First-principles data

According to DFT (r2SCAN), BaZn3Al2 (P6/mmm, #191) has a shear modulus of 33 GPa and a Young modulus of 82 GPa.
According to r²SCAN+rVV10, ordered In1.5Ga0.5O3 (R-3, #148) has a shear modulus of 72 GPa and a Young modulus of 190 GPa.
According to DFT (r2SCAN), AcN (Fm-3m, #225) has a shear modulus of 63 GPa and a Young modulus of 159 GPa.
At the r²SCAN+rVV10 level, ordered Mg0.5Cd0.5Te0.75Se0.25 (Cm, #8) shows a shear modulus of 14 GPa and a Young modulus of 38 GPa.
According to DFT (r2SCAN), Rh2ZrSi (Cmcm, #63) has a shear modulus of 75 GPa and a Young modulus of 201 GPa.
At the r²SCAN+U level, BaLaSmCuO5 (Cmmm) shows a shear modulus of 63 GPa and a Young modulus of 163 GPa.
At the DFT (r2SCAN) level, PtPb (P63/mmc) shows a shear modulus of 34 GPa and a Young modulus of 93 GPa.
According to r²SCAN+rVV10, CuMgGaTe3 (C222_1, #20) has a shear modulus of 20 GPa and a Young modulus of 54 GPa.
Experimentally, TiNi (Pm-3m) has a Young's modulus of 83 GPa (austenite). Experimentally, TiNi (phase not stated) has a shear modulus of 27 GPa (parent (austenite) phase). According to DFT (r2SCAN), B2 TiNi (Pm-3m, #221) has a shear modulus of 35 GPa and a Young modulus of 97 GPa.
According to r²SCAN+U, BaMn(AsO4)2 (C2/m, #12) has a shear modulus of 45 GPa and a Young modulus of 109 GPa.
At the DFT (r2SCAN) level, ZrCu4Ag (F-43m, #216) shows a shear modulus of 70 GPa and a Young modulus of 181 GPa.
According to DFT (r2SCAN), FeIr4Al5 (P4/mmm, #123) has a shear modulus of 147 GPa and a Young modulus of 367 GPa.